First-principles data

beta-Si3N4, nitrogen–silicon divacancy, charge -3, on the N site with 3 Si at 1.73 Å, atom: Si with 3 N at 1.77 to 1.80 Å, 1.5 Å from the defect / r2SCAN (remark: the vacancy's electrons may be shared out unevenly) / ground-state q_Bader(Si) 2.27 e / change in Si Bader charge relative to the perfect crystal -0.81 e